DFT results

Formula	System	Method	Remark	Result
bare m-HfO₂(-111) surface	etch step *OH + *OH → *O + H2O(g) (H2O forming from OH and a neighbouring OH; once the site has reacted with 2 HF), 1.31 nm² surface cell	HSE06-D3(BJ)//r²SCAN+rVV10	not checked against measurements; the initial surface may have a lower form; the reference surface relaxed to a lower form	E_rxn to the adsorbed product state 1.24 eV
HF₂⁻-mediated Al–O bond scission in the Al₂O₃ model cluster AlCl₂(H₂O)-OAl(OH)₂(H₂O) in water	3 additional explicit waters, etchant concentration 1 mol/L, via initial coordination of the entering group to the metal	ωB97M-V/SMD//B3LYP-D4	this method missed its lab check; includes the metal's uptake of water; the metal may hold too few waters; forms with a further bridge, which can be much lower, were left out	relative free energy of the product complex (PC) at 25 °C, with the sum of the isolated reactants set to zero -71.0 kJ/mol
amorphous In-Ga-Zn-O (In:Ga:Zn = 2:3:1)	H atom (neighbours Zn at 1.82 Å (which has 3 O), In at 2.05 Å (5 O); nearest O at 2.47 and 2.51 Å) at an O vacancy with one H 2.5 Å away (charge -1; as H on metal; the missing O was bonded to 2 In, 1 Ga and 1 Zn; the metals nearest to the vacant site are In at 1.6 Å, Ga at 1.7 Å, Zn at 2.3 Å, In at 2.6 Å and In at 3.5 Å)	HSE06 on r²SCAN geometries	such values missed their lab check, which had only other elements; a learned potential made the glass; metals trap two of the electrons, and in HSE06 such forms are almost never as stable as charge +1	electric quadrupole coupling constant C_Q of the ²H nucleus 0.036 MHz; η (EFG) 0.56
aqueous [CuBr2]⁻	linear, singlet	B3LYP-D4/C-PCM with no outer waters	-	highest ν_harm 310 cm⁻¹